With TASK, we obtain for oxygen vacancy near the GeO2/Ge(001) interface (distance to interface 2 = 2.5 Å, in a-GeO2, Ge coordination number 2) (remark: one site in one model; shallow levels aren't counted) an equilibrium charge state for any Fermi level position in the Ge gap of 0.00 e. With HISS, we obtain for a Ge dangling bond (backed by two Ge and one O) with P in place of the Ge near the interface of Al2O3 on Ge(001) (d = 0.2 Å into Ge, interface 2: lower Ge(001)/Al2O3) (remark: one site in one model; shallow levels aren't counted) an equilibrium charge state for any Fermi level position in the Ge gap of 0.00 e. With HSE06, we obtain for a Si dangling bond (backed by two O and one Ge) with P in place of the Si near the interface of SiO2 on Ge(001) (1.1 Å deep in a-SiO2, measured from interface 2) (remark: one site in one model; shallow levels aren't counted) an equilibrium charge state for any Fermi level position in the Ge gap of 0.00 e.